Calculated properties

Within DFT-PBE, Al4SbAs3 [P-43m] is found to have a bulk modulus of 62 GPa.